Q: What does r2SCAN give for a (110)-oriented surface of In2GaTe3 [I4/mmm] (d_slab = 9.1 Å) (remark: doubtful)?
A: The E_vac − EF is 4.64 eV.

Q: What does MACE-MPA-0 (machine-learned potential) give for neutral antisite Ge on the Mn sublattice (Ge_Mn) in Mn2GeS4 [Fd-3m] (28-atom host supercell, chemical potentials taken from the elemental phases)?
A: The E_f is 0.95 eV.